DFT results

Task: estimate the r2SCAN result for La3Zn3Ga2 intermetallic in Cmcm.
Answer: states at the Fermi level 0.60 per eV per atom

Task: estimate the r2SCAN result for La2Sn2O7 pyrochlore.
Answer: distance to the next valence band 0.00 eV

Q: What does r2SCAN give for HfZr2Ni2Pd2As4 in Pm?
A: The plasma frequency is 1.06 eV, the rms Fermi velocity is 2.55 ×10⁵ m/s, the resistivity times mean free path is 119 ×10⁻¹⁶ Ω m², the lowest plasma frequency is 0.86 eV, the highest plasma frequency is 1.15 eV and the resistivity times mean free path along best axis is 95.8 ×10⁻¹⁶ Ω m².

Q: What does r2SCAN give for Fe4Rh2GaSi in P-4m2?
A: The electrons per atom (filled shells, Fe 3d) is 6.8, the band centre from the Fermi level (filled shells, Fe 3d) is -2.61 eV, the electrons per atom (filled shells, Rh 4d) is 8.4, the band centre from the Fermi level (filled shells, Rh 4d) is -3.42 eV, the electrons per atom (filled shells, Ga 4s) is 1.2 and the band centre from the Fermi level (filled shells, Ga 4s) is -7.82 eV.